DFT results

W2CoPt5 (Amm2) by DFT (r2SCAN) (remark: doubtful: a missing or small moment may come from starting with too little spin, or none) => energy relative to the composition-weighted average of WCo3 and WPt3 in their P63/mmc forms 27.74 meV per atom